First-principles data

Task: estimate the RPBE result for Sc diffusion along the coincident-site Rh(111)/SiO2(0001) heterointerface (O-terminated α-quartz SiO2) (matched at 13:4 surface cells, rotated by 13.9°, SiO2 strained by -1.5% and -1.5%) (remark: the same calculation in r2SCAN missed its lab check; an idealized interface; metastable, as the host can rebuild around the defect).
Answer: migration barrier of the pair of substitutional Sc and a vacancy on Rh sites (along [-101]) 2.05 eV, migration barrier of the pair of substitutional Sc and a vacancy on Rh sites (along [1-21]) 2.05 eV, migration barrier of the Sc interstitial or interstitialcy (along [-101]) 1.49 eV and migration barrier of the Sc interstitial or interstitialcy (along [1-21]) 1.49 eV